First-principles data

Within r2SCAN+U, Sr3AcFe2O8 (Amm2) is found to have a nearest neighbours (Fe–O) of 1.92 Å, a nearest neighbours (Ac–O) of 2.47 Å and a nearest neighbours (Sr–O) of 2.49 Å. intermetallic La$_{6}$CoRuSn$_{2}$ (I4/mmm) was studied in DFT (r2SCAN), where its plasma frequency equals 3.82 eV, its rms Fermi velocity equals 5.35 ×10⁵ m/s, its resistivity times mean free path equals 19.0 ×10⁻¹⁶ Ω m², its lowest plasma frequency equals 3.72 eV, its highest plasma frequency equals 3.87 eV and its resistivity times mean free path along best axis equals 18.8 ×10⁻¹⁶ Ω m². intermetallic LaIn (P4/mmm) was studied in DFT (r2SCAN), where its colour CIELAB (L*) equals 82, its colour CIELAB (a*) equals -2, its colour CIELAB (b*) equals 2 and its colour CIELAB (C*) equals 3. Within DFT (r2SCAN), Sc9Zr4In11 (Cmmm) is found to have a nearest neighbours (Sc–Zr) of 2.98 Å, a nearest neighbours (In–In) of 3.07 Å and a nearest neighbours (Sc–In) of 3.12 Å.